First-principles data

At the r2SCAN level, Al₂BAs₃ [No. 156] (+1% uniaxial strain along [0001], other dimensions held) shows an energy relative to the unstrained cell of 1.254 meV/atom and a uniaxial stress, positive in tension of 2.003 GPa.
According to r2SCAN, pyrochlore Sc2Si2O7 [Fd-3m] (-1% biaxial strain in the (111) plane) has an energy relative to the unstrained cell of 2.928 meV/atom and a mean in-plane stress, positive in tension of -5.233 GPa.
According to PET-OMat-S (machine-learned potential), CoPdGe₄ [No. 166] (-1% biaxial strain in the (0001) plane) has an energy relative to the unstrained cell of 1.693 meV/atom and a mean in-plane stress, positive in tension of -1.639 GPa.
According to MACE-MPA-0 (machine-learned potential), Pt₂Au₃ [No. 166] (+2% biaxial strain in the (0001) plane) has an energy relative to the unstrained cell of 8.698 meV/atom and a mean in-plane stress, positive in tension of 3.832 GPa.
At the LDA level, Cu₂Al₂S₃Te [No. 5] (+0.75% biaxial strain in the (100) plane) shows an energy relative to the unstrained cell of 0.624 meV/atom and a mean in-plane stress, positive in tension of 0.664 GPa.
According to r2SCAN, YInAl₂N₄ [No. 82] (+4.5% biaxial strain in the (001) plane) has an energy relative to the unstrained cell of 14.98 meV/atom and a mean in-plane stress, positive in tension of 3.493 GPa.
At the LDA level, CsSnGaF₆ [No. 1] (-3.6% uniaxial strain along [001]) shows an energy relative to the unstrained cell of 0.834 meV/atom and a uniaxial stress, positive in tension of -0.408 GPa.
According to PET-MAD-S 1.6 (machine-learned potential), YScInN3 [P3m1] (-0.75% biaxial strain in the (10-10) plane) has an energy relative to the unstrained cell of 1.622 meV/atom and a mean in-plane stress, positive in tension of -2.803 GPa.
At the PET-OMAD-S (machine-learned potential) level, CrB-type VB [Cmcm] (-1.6% uniaxial strain along [010]) shows an energy relative to the unstrained cell of 3.947 meV/atom and a uniaxial stress, positive in tension of -9.170 GPa.
According to PBEsol, Cd₄Zn₃S₆Se [No. 160] (-1% biaxial strain in the (0001) plane) has an energy relative to the unstrained cell of 1.546 meV/atom and a mean in-plane stress, positive in tension of -1.100 GPa.
At the r2SCAN level, GeGa2O4 [Ama2] (+1% biaxial strain in the (010) plane) shows an energy relative to the unstrained cell of 1.350 meV/atom and a mean in-plane stress, positive in tension of 1.467 GPa.
According to r2SCAN, hexagonal InGaO₃ (-0.75% uniaxial strain along [11-20]) has an energy relative to the unstrained cell of 0.395 meV/atom and a uniaxial stress, positive in tension of -1.472 GPa.
At the PET-OMAD-S (machine-learned potential) level, LaBi2O4Br [P4/mmm] (+1.6% uniaxial strain along [100], other dimensions held) shows an energy relative to the unstrained cell of 2.212 meV/atom and a uniaxial stress, positive in tension of 2.047 GPa.
At the MACE-MPA-0 (machine-learned potential) level, GeSi₃ [No. 59] (-1.5% biaxial strain in the (001) plane) shows an energy relative to the unstrained cell of 3.602 meV/atom and a mean in-plane stress, positive in tension of -1.853 GPa.
According to PBEsol, AgLi₂LaP₂ [No. 164] (+1.5% uniaxial strain along [0001]) has an energy relative to the unstrained cell of 1.468 meV/atom and a uniaxial stress, positive in tension of 1.793 GPa.
At the r²SCAN+rVV10 level, tetragonal copper cadmium germanium selenide (-1.2% biaxial strain in the (001) plane) shows an energy relative to the unstrained cell of 1.492 meV/atom and a mean in-plane stress, positive in tension of -0.878 GPa.
At the PBEsol level, theta-alumina (-1.5% uniaxial strain along [010], other dimensions held) shows an energy relative to the unstrained cell of 2.700 meV/atom and a uniaxial stress, positive in tension of -6.217 GPa.
At the r2SCAN level, Sc₃InN₄ [No. 47] (+2.4% biaxial strain in the (010) plane, other dimensions held) shows an energy relative to the unstrained cell of 18.25 meV/atom and a mean in-plane stress, positive in tension of 10.09 GPa.
At the r2SCAN level, ScAlN₂ [No. 156] (-1.5% uniaxial strain along [11-20]) shows an energy relative to the unstrained cell of 1.848 meV/atom and a uniaxial stress, positive in tension of -2.998 GPa.
According to LDA, Ag₂HgGeS₄ [No. 121] (-3% biaxial strain in the (001) plane) has an energy relative to the unstrained cell of 7.288 meV/atom and a mean in-plane stress, positive in tension of -1.825 GPa.
According to PBEsol, SrCaS₂ [No. 166] (+1% biaxial strain in the (10-10) plane) has an energy relative to the unstrained cell of 1.646 meV/atom and a mean in-plane stress, positive in tension of 1.089 GPa.
According to PBEsol, SnSi₃ [No. 44] (-0.8% uniaxial strain along [001]) has an energy relative to the unstrained cell of 0.559 meV/atom and a uniaxial stress, positive in tension of -0.963 GPa.
According to rVV10, GeAs2Te4 [R-3m] (-1.2% biaxial strain in the (0001) plane) has an energy relative to the unstrained cell of 2.117 meV/atom and a mean in-plane stress, positive in tension of -1.001 GPa.
At the PBEsol level, ZnAlSbTe [No. 160] (-2% uniaxial strain along [1-100]) shows an energy relative to the unstrained cell of 2.538 meV/atom and a uniaxial stress, positive in tension of -1.415 GPa.